First-principles data

1. O in an interstitial site at the Si-terminated CoSi2(111)–Ru(0001) coincidence boundary, 1 solute per 0.86 nm², 7:13 surface unit cell match, twist angle 5.2°, Ru strain 2% and 2%: GGA-PBEsol (remark: not checked against measurements; an idealized interface, with no sites tried inside the Ru) segregation energy from an interstitial site in bulk CoSi2 (negative if bound) (most stable site) -0.77 eV